Simulation summary

Mn on Ga's site next to interstitial Li in wurtzite GaN (P63mc) (charge 0, spin 5/2, about Cs symmetry, nucleus: Ga with 4 N at 1.90 to 2.02 Å and 1 Li at 2.33 Å, 3.42 Å from the atom with the most spin, mean of 2 alike) was studied in DD-PBE0 on HSE06 geometries, where its quadrupole coupling eQVzz/h of ⁶⁹Ga equals 24.5 MHz and its net spin on the atom (in its Voronoi cell) equals 0.009 electrons.